First-principles data

Crystal	Space group	Case	Method	Remark	Result
the gas-phase reaction GaCl2(NEtMe) → GaCl(NEtMe) + Cl	-	-	a collision-limit estimate on PBE0-D3(BJ)	not checked against measurements	log10 of an upper bound on the high-pressure rate constant in s⁻¹ (200 °C) -29.1; log10 of an upper bound on the high-pressure rate constant in s⁻¹ (300 °C) -21.1; log10 of an upper bound on the high-pressure rate constant in s⁻¹ (400 °C) -15.5
Ca-Au-Bi compound CaAuBi	F$\bar{4}$3m	relaxed using the r2SCAN functional	HSE06	without dispersion, so weakly bound layers or chains may lie too far apart; its Fermi surface is small, so slight doping could change this greatly	ballistic conductance per area (across the (001) plane) 0.0413 ×10¹⁵ S/m²; ballistic conductance per area (across the (110) plane) 0.0411 ×10¹⁵ S/m²; ballistic conductance per area (across the (111) plane) 0.0392 ×10¹⁵ S/m²
AlCl2 adsorbed on Al-terminated RuAl(100)	-	-	rev-vdW-DF2	-	net Bader charge on the adsorbate 0.23 e; work function change on adsorption (one adsorbate per 1.07 nm²) 0.55 eV; highest harmonic wavenumber of the adsorbate 476 cm-1
CH3NCH2 adsorbed on Mo/N-terminated β-Mo2N(001)	-	-	RPBE//rev-vdW-DF2	the same calculation in rev-vdW-DF2 missed its lab check	adsorption energy (negative if bound) -1.28 eV; formation energy (against CH4(g), NH3(g) and H2(g)) 2.04 eV